{"formula": "α-cristobalite SiO2(101) with 4.9 single silanols per nm²", "case": "etch step (*CH2)SiF2(CH3) + HF(g) → *CH3 + SiF3(CH3)(g) (HF breaking the last Si-C back bond), 1.63 nm² cell", "xc": "HSE06-D3(BJ)//r2SCAN+rVV10", "remark": "r2SCAN+rVV10 missed its lab check on barriers", "E_act (adsorbed reactants → TS) [eV]": 1.98, "ΔE‡ measured from the separated reactants [eV]": 1.38, "energy barrier for the back reaction from the adsorbed product complex [eV]": 2.79}
{"formula": "low-density a-InGaZnO4 (ρ = 5.24 g/cm³)", "case": "In atom (bonded to 5 O; 2.78 Å from the defect) at interstitial H (charge +1; as a hydroxyl; nearest metals Zn at 2.6 Å, Zn at 2.6 Å, In at 2.8 Å, In at 2.9 Å and Ga at 3.2 Å)", "xc": "LAK on r2SCAN geometries", "remark": "such values missed their lab check, which had only other elements; a learned potential made the glass", "indium-115 quadrupolar coupling C_Q [MHz]": -229}
{"formula": "freestanding (101)-oriented tetragonal HfO2 (P42/nmc) thin film with a thickness of 2 cation layers", "case": "top and bottom surfaces each with 4 H2O added per 45 Å², Miller indices of the 3.6 × 3.6 × 5.2 Å cell", "xc": "PBEsol on r2SCAN+rVV10 geometries", "remark": "not checked against measurements; it may have no barrier to the lower form; only metastable", "formation energy relative to monoclinic P21/c bulk and gas-phase H2O at 0 K [meV per cation]": -123.2}
{"formula": "H2S/Ru(10-10), clean surface", "case": "1.09 intact molecules per nm²", "xc": "RPBE", "remark": "the same calculation in r2SCAN+rVV10 missed its lab check; at best metastable, as a reacted form is lower in r2SCAN+rVV10", "E_slab+ads − E_slab − E_ads,free [eV]": -0.85}